{"compound": "CsCl-type LuCd", "system": "r2SCAN-optimized geometry", "method": "HSE06 hybrid DFT", "specific Sharvin conductance, (001) plane [×10¹⁵ S/m²]": 0.541, "specific Sharvin conductance, (110) plane [×10¹⁵ S/m²]": 0.628, "specific Sharvin conductance, (111) plane [×10¹⁵ S/m²]": 0.659}
{"compound": "O-site vacancy in an amorphous InGaZnO4 model cooled at 270 K/ps", "system": "S3 (168-atom structural model)", "method": "HSE06 hybrid DFT", "remark": "a learned potential made the glass; not checked against measurements; corrected for the glass's own relaxation", "Em (long-range, from the deepest site), q = +2 [eV]": 1.35}
{"compound": "bare Mo(110)", "system": "N atom (bonded to 2 C and Zr) of intact adsorbed Zr(NMe2)4, coverage 0.89 per nm²", "method": "r2SCAN on r2SCAN+rVV10 geometries", "remark": "the hole is probably overscreened in this small cell; a charge-transfer final state, so the main line may lie higher", "final-state Bader charge of N, including the core-hole charge [e]": -1.20, "extra electrons in the adsorbate's Bader volumes with the core hole relative to the ground state (overestimate of charge transfer)": 0.76}
{"compound": "(3-aminopropyl)triethoxysilane adsorbed on hydroxylated anatase TiO2(001), with 4.7 terminal OH per nm²", "system": "associative (non-dissociative) adsorption at 0.78 nm⁻²", "method": "rev-vdW-DF2//r2SCAN+rVV10", "remark": "not checked against measurements; the real surface's reconstruction is left out", "adsorption energy E_ads (negative = exothermic) [eV]": -1.66}
{"compound": "gaseous SiCl3(OPh)", "system": "name: trichloro(phenoxy)silane", "method": "ωB97M-V//ωB97X-D3(BJ)", "C 2p contribution to the orbital from which the electron is removed in vertical ionisation [%]": 87, "O 2p contribution to the orbital from which the electron is removed in vertical ionisation [%]": 9, "r.m.s. radius of the orbital that loses an electron on vertical ionisation [angstrom]": 1.9}
{"compound": "reaction Rh(C2H4)2(acac)(g) + 43/2 O3(g) → Rh(s) + 7 CO2(g) + 2 CO(g) + 43/2 O2(g) + 15/2 H2O(g)", "system": "acac: acetylacetonate", "method": "ωB97M-V with measured sublimation enthalpies", "remark": "this method missed its lab check", "ΔrH(298 K) [eV]": -86.94}
{"compound": "Si dangling bond backed by two O and one Si near the SiO2/Si(001) interface (model 2)", "system": "0.9 Å into the amorphous SiO2 from interface 1, total charge 0, reaction: Si-H → bare Si + H in a nearby bond", "method": "r2SCAN meta-GGA", "remark": "one path at one site in one model; more than one step, with one saddle converged; the same calculation in HSE06 missed its lab check", "forward barrier height [eV]": 3.03, "reverse energy barrier [eV]": 0.41}
{"compound": "MgO", "system": "oxygen–magnesium divacancy (V_O–V_Mg), charge -1, spin 1/2, about C4v symmetry, nucleus: O with 6 Mg at 2.09 to 2.12 Å, 3.59 Å from the atom with the most spin, mean of 4 alike", "method": "DD-PBE0 on HSE06 geometries", "isotropic ¹⁷O hyperfine constant A_iso [MHz]": -0.96, "anisotropic part b of the ¹⁷O hyperfine interaction (A∥ = a_iso + 2b) [MHz]": -0.12, "CQ(¹⁷O) [MHz]": 0.03, "∫(ρ↑ − ρ↓) dV over the atom's Voronoi cell [electrons]": 0.000}
{"compound": "the gas-phase reaction SiBr2I2 → SiBrI2 + Br", "method": "optB88-vdW//PBE0-D3(BJ)", "remark": "not checked against measurements", "ΔrH(298 K) [kJ mol⁻¹]": 328.1}
{"compound": "sinoite (Si2ON2)", "system": "Mg at the Si position (Mg_Si)", "method": "r2SCAN meta-GGA", "remark": "this charge state isn't settled", "Bader charge of the Mg atom in charge state +4 [e]": 1.75, "Bader charge of the Mg atom in charge state +2 [e]": 1.75, "Bader charge of the Mg atom in charge state 0 [e]": 1.72, "Bader charge of the Mg atom in charge state -2 [e]": 1.72}
{"compound": "reaction of HCl with Ge(OH)F2–OGe(OH)3 (model compound for GeO2) that cleaves the Ge–O linkage in aqueous solution", "system": "with 3 extra water molecules treated explicitly, 1 mol L⁻¹ preassembled etchant, via an associative pathway", "method": "r2SCAN-D4/SMD//B3LYP-D4", "remark": "this method missed its lab check", "ΔGRC relative to isolated reactants (T = 25 °C) [kJ mol⁻¹]": 1.6, "activation free energy from the separated reactants to the first transition state (Ge–Cl bond formation) at 25 °C [kJ mol⁻¹]": 12.8, "ΔG(INT1, adduct) at 25 °C relative to separated reactants [kJ mol⁻¹]": -19.4, "relative Gibbs energy of TS2 (Ge-O formation and H transfer, 25 °C, separated reactants = 0) [kJ mol⁻¹]": 7.1, "second-intermediate free energy referenced to the free reactants (adduct, 25 °C) [kJ mol⁻¹]": -11.6, "Gibbs free energy of TS3 (2 H transfers) relative to the separated reactants at 25 °C [kJ mol⁻¹]": -2.0}
{"compound": "gas-phase reaction Lu(OH)3 → Lu(OH)2 + OH", "method": "ωB97M-V//PBE0-D3(BJ)", "remark": "not checked against measurements", "bond strength as the dissociation enthalpy at T = 298 K [kJ mol⁻¹]": 505.2, "ΔG (298 K, 1 bar) [kJ mol⁻¹]": 463, "ΔG (500 K, 1 bar) [kJ mol⁻¹]": 433, "ΔG (700 K, 1 bar) [kJ mol⁻¹]": 403}
{"compound": "reactant complex (RC) of the oxidative addition Ru(C6H6)(g) + SiH2Cl2(g) → Ru(SiH2Cl)(C6H6)Cl(g)", "system": "2S+1 = 3", "method": "r2SCAN-D4//ωB97X-D3(BJ) (ωB97X-V for some structures)", "remark": "not checked against measurements", "relative enthalpy ΔH at 298 K (isolated reactants taken as zero) [kJ mol⁻¹]": -10.0}
{"compound": "first transition state in the aqueous cleavage of the Si-O bond of Si(OPO(OH)2)(OSiH3)2-OSiH3 (a cluster model of SiO2) by water", "system": "3 further explicit waters, in pure water, associative path; at this point: Si-O forms", "method": "ωB97M-V/SMD//B3LYP-D4", "Wiberg index of the scissile Si–O bond to the leaving group": 0.60, "net atomic charge of the silicon centre from intrinsic atomic orbitals [e]": 1.89, "IAO charge on the leaving O [e]": -1.00, "Wiberg bond index of the forming Si–O bond": 0.28}
{"compound": "pyridine adsorbed on hydroxylated monoclinic HfO2(-111), with 2.3 terminal OH and 2.3 bridging OH per nm²", "system": "coverage 0.76 per nm², intact", "method": "RPA@PBEsol//r2SCAN+rVV10", "remark": "not checked against measurements", "adsorption energy E_ads (negative = exothermic) [eV]": -1.35}
{"compound": "[Hg(NH3)5]²⁺ + NH3 = [Hg(NH3)6]²⁺ (aqueous)", "method": "r2SCAN-D4/SMD//B3LYP-D4 with 12 explicit outer waters", "remark": "the same calculation in ωB97M-V/SMD missed its lab check; the method's mean absolute error on like measurements is 1.9 log units", "binding constant expressed as log10 K at 25 °C": -1.9}
{"compound": "zinc-blende GeSi", "system": "N at the Ge position (N_Ge), ordered approximant, charge state q = -1, with N off-centering, 1 x 10^20 defects per cm³, electron–phonon scattering not included", "method": "r2SCAN + T-matrix and Boltzmann transport", "remark": "this method missed its lab check on dopants that give free carriers; the real, disordered material conducts heat much less well; its structure depends on the supercell's size", "avg. phonon-defect scattering rate (ΔM only, f = 0.5 THz) [ns⁻¹]": 0.0062, "avg. phonon-defect scattering rate (ΔM only, f = 1 THz) [ns⁻¹]": 0.098, "avg. phonon-defect scattering rate (ΔM only, f = 1.5 THz) [ns⁻¹]": 0.50, "avg. phonon-defect scattering rate (ΔM only, f = 2 THz) [ns⁻¹]": 1.7, "avg. phonon-defect scattering rate (ΔM only, f = 3 THz) [ns⁻¹]": 14, "avg. phonon-defect scattering rate (ΔM only, f = 4 THz) [ns⁻¹]": 55}
{"compound": "bare C54-TiSi2(001)", "system": "surface Si atom (bonded to 2 Si and 4 Ti, and to B of the adsorbate; 0.1 Å above the adsorbate-free surface's top heavy atom) beside reacted B2H6 (rearranged), coverage 0.64 per nm²", "method": "r2SCAN ΔSCF on r2SCAN+rVV10 geometries", "remark": "its lab check passed, but had no case like this; the thin slab distorts; the surface is metastable, as it has a lower form; other products may be lower", "Fermi-referenced Si 2p3/2 XPS binding energy calibrated to a single measured peak [eV]": 98.99, "Si 2p3/2 binding energy shift relative to the substrate peak [eV]": 0.02, "Si 2p3/2 BE shift from the substrate line (initial-state part only) [eV]": 0.04, "screening component of the substrate-referenced silicon 2p3/2 binding-energy shift [eV]": -0.02}
{"compound": "amorphous SiO2 with 4.1 OH/nm²", "system": "reaction O-H* + Ru(dmpd)2 → O-Ru(dmpd)* + Hdmpd (Ru(dmpd)2 = bis(2,4-dimethylpentadienyl)ruthenium) at a full inhibitor layer of (dimethylamino)trimethylsilane (bound by SiMe3(NMe2) + H* → SiC3H9* + C2H7N; 2.8 per nm²), less one molecule per cell,, 1.45 nm² of surface per supercell", "method": "optB88-vdW//r2SCAN+rVV10", "remark": "not checked against measurements; one patch of a glass that a learned potential made; the slab has a lower form", "transition-state level, with the zero of energy at the separated reactants [eV]": 0.21, "transition-state energy relative to the adsorbed state [eV]": 1.23, "shift of the transition-state energy by the inhibitor, inhibited less uninhibited surface, each at its best site [eV]": 0.48, "E(adsorbed products) − E(separated reactants) [eV]": -0.16, "ΔE_rxn (separated reactants → separated products) [eV]": 0.71}
{"compound": "RuCl2(CO)3 adsorbed on H-precovered Ru(0001) with 9.8 H atoms per nm²", "system": "slab area 1.02 × 10⁻¹⁴ cm² per cell", "method": "r2SCAN+rVV10//rev-vdW-DF2", "remark": "the same calculation in rev-vdW-DF2 missed its lab check on clean surfaces; an adsorbed state may be short-lived; it may split as it lands", "change in E_ads with respect to the pristine surface (positive = less strongly bound) [eV]": 1.27}
{"compound": "cadmium-doped Hf0.5Zr0.5O2 in the polar Pca2_1 phase, Cd on 6.25% of cation sites with compensating V_O on 3.12% of O sites", "system": "no applied stress, one quasirandom Hf15Zr15Cd2O62 supercell, single-domain homogeneous reversal, Pbcm-mediated, O crossing from one side of the cation planes to the other", "method": "r2SCAN+rVV10", "anion switching displacement relative to the cations (mean) [angstrom]": 0.685, "Z* of an anion averaged over its travel [e]": -2.00}
{"compound": "polar orthorhombic (Pca21) HfO2 with Al on 6.25% of the cation sites and Ta on 6.25% of the cation sites", "system": "(001) film at -2% biaxial strain, one quasi-random Hf28Al2Ta2O64 cell, single domain, axis 1 the long one and 3 along the polarization as counted from fluorite", "method": "r2SCAN+rVV10", "clamped-ion piezoelectric constant e33 [C/m²]": 0.62, "e33, ionic part [C/m²]": -1.45, "clamped-ion elastic stiffness constant c33 [GPa]": 474}
{"compound": "gas-phase dissociative electron attachment e⁻ + GaMe2(CH2tBu) → GaMe(CH2tBu) + CH3⁻", "method": "r2SCAN-D4//ωB97X-D3(BJ)", "remark": "not checked against measurements", "reaction threshold energy from thermochemistry at 0 K [eV]": 3.08}
{"compound": "oxidation of the Ge–Si bond in the SiGe cluster model Ge(SiH3)3-SiH3 by HO2⁻ in water", "system": "stepwise oxidative pathway, 1 M etchant, 3 added explicit waters", "method": "ωB97M-V/C-PCM//B3LYP-D4", "remark": "this method missed its lab check; the vibrations don't confirm a saddle; a lower path may exist; ωB97M-V's barriers for Ge and SiGe are far above those from measured etch rates", "activation free energy at 25 °C (largest rise from the reactants or any earlier minimum) [kJ mol⁻¹]": 37.9, "log10 of the per-bond transition state theory rate in s⁻¹ at 25 °C in 1 M etchant": 6.2}
{"compound": "aqueous conversion of [Ga(H2PO4)(OH)(H2O)4]⁺ (octahedral, singlet, ligand bound by 1 phosphoryl O, protonated at phosphoryl O ×2) to [Ga(H2PO4)(OH)(H2O)3]⁺ (trigonal bipyramidal, singlet, ligand bound by 1 phosphoryl O, protonated at phosphoryl O ×2)", "system": "balanced by liquid water; ligand, in any protonation state: phosphate", "method": "PBE0-D3(BJ)/SMD//B3LYP-D4 with no outer waters", "remark": "not checked against measurements", "ΔG° at 25 °C [kJ mol⁻¹]": 16.7}
{"compound": "aluminum-doped HfO2 in the polar Pca2_1 phase, Al on 6.25% of cation sites with compensating V_O on 1.56% of O sites", "system": "epitaxial constraint: polar phase (111), biaxial strain +3%, orientation of lowest energy for this phase, 1 SQS, Hf30Al2O63", "method": "GGA-PBEsol", "remark": "not checked against measurements; the best-oriented polar phase is strongly distorted", "energy relative to the monoclinic film [meV per formula unit]": 46.7}
{"compound": "dissociation step *CH3N(CH2)CH2CHN(CH2)CH3 → *CH3NCH2CHN(CH2)CH3 + *CH2 on the (100) facet of CoSi terminated by both Co and Si", "method": "optB88-vdW//rev-vdW-DF2", "remark": "not checked against measurements", "energy change of the surface reaction, each species adsorbed on its own [eV]": -0.24}
{"compound": "amorphous In-Ga-Zn oxide (In:Ga:Zn = 2:1:3)", "system": "Zn atom (bonded to 4 O; to 5 O without the defect; 3.03 Å from the defect) at an O vacancy holding two H (charge 0; as two H on metals; the missing O was bonded to 1 In and 2 Zn; nearest metals Zn at 2.2 Å, In at 2.2 Å, Zn at 2.4 Å, In at 2.9 Å and Zn at 3.2 Å)", "method": "LAK on r2SCAN geometries", "remark": "such values missed their lab check; a learned potential made the glass", "QCC C_Q for Zn-67 [MHz]": -14.2}
{"compound": "a single Ru adatom on one layer of pseudomorphic Al on Cu(111)", "method": "RPBE", "remark": "not checked against measurements; the adatom is metastable, as it's lower once it enters or rearranges the surface; it may sink or react before it hops; the adatom is partly embedded, or the surface buckles under it; the added element's arrangement is assumed", "adatom–substrate atom exchange barrier [eV]": 0.007}
{"compound": "an isolated pair of neutral Be and K atoms", "system": "lowest electronic state found, positive if the K end is positive", "method": "scalar-relativistic r2SCAN", "dipole moment at R = 0.07 Å [D]": 2.16, "dipole moment at R = 0.1 Å [D]": 2.12, "dipole moment at R = 0.125 Å [D]": 2.10, "dipole moment at R = 0.15 Å [D]": 2.03, "dipole moment at R = 0.2 Å [D]": 1.84, "dipole moment at R = 0.25 Å [D]": 1.66}
{"compound": "clean α-Al2O3(0001) surface", "system": "ordered monolayer of the phosphonic acid C6H6F9O3P (R-PO(OH)2 → RPO3H* + H*, R = 1H,1H,2H,2H-perfluorohexyl, H* on a surface anion)", "method": "rev-vdW-DF2", "remark": "not checked against measurements; a small difference, which magnifies errors; at one density or more, protons moved, so the layer isn't quite the equation's product; at one density or more, includes a rearrangement of the surface", "differential reaction energy per molecule from 2.04 to 2.56 molecules/nm² (negative = favorable) [eV]": -5.2, "differential reaction energy per molecule from 2.56 to 3.41 molecules/nm² (negative = favorable) [eV]": -2.0}
{"compound": "the gas-phase dissociation Ru(C2Me2)(CO)3⁺ → Ru(C2Me2)(CO)2⁺ (rearranged) + CO", "system": "C2Me2: 2-butyne", "method": "ωB97M-V//ωB97X-D3(BJ)", "remark": "not checked against measurements; far from the other functionals", "dissociation energy at 0 K [eV]": 1.31}